Calculated properties

single Cu adatom on the W(110) surface alloy with 25 at.% Zn in the outermost layer by transition-state theory on r²SCAN+rVV10 (remark: not checked against measurements; the added element's arrangement is assumed) => surface-diffusion hop rate per path, lowest-barrier direction, 25 °C 23000 s⁻¹, surface-diffusion hop rate per path, lowest-barrier direction, 100 °C 850000 s⁻¹, surface-diffusion hop rate per path, lowest-barrier direction, 250 °C 5.2e+07 s⁻¹, surface-diffusion hop rate per path, lowest-barrier direction, 400 °C 5.1e+08 s⁻¹